trigonal Cd₆Zn₂SSe₇ (space group P3m1)
functional: HSE
cell parameter a: 4.238 angstrom
c lattice constant: 27.85 angstrom
density ρ: 5.329 g/cm3
average nearest-neighbor distance: 2.567 angstrom
minimum distance from Cd to its nearest neighbors: 2.543 angstrom
maximum first-shell Cd–neighbour separation r_max: 2.665 angstrom

Mg3CdO4 (space group Cmmm)
functional: SG4
bulk elastic modulus: 153 GPa

monoclinic Ba₄Cu₂AsP (space group P2/m), lattice fixed to that of Ba₄Au₂AsP
functional: HISS
calculated E_gap: 1.30 eV

tetragonal Hf₄Ni₄AlGaSb₂ (space group I4̄)
functional: GGA-PBEsol
cell volume per atom: 17.5 Å³/atom

orthorhombic Mo₂PtNi (space group Pmm2)
functional: BEEF-vdW
cell volume per atom: 14.5 Å³/atom

Sc3As2S (space group P-3m1), +1.2% biaxial strain in the (0001) plane
functional: GGA-PBEsol
cell volume per atom: 19.2 Å³/atom

trigonal Fe₃Al₂Pb (space group P3̄m1)
functional: GGA-PBEsol
enthalpy of formation: 0.10 eV per atom

tetragonal W₂Al (space group I4/mmm)
functional: rev-vdW-DF2
cell volume per atom: 15.7 Å³/atom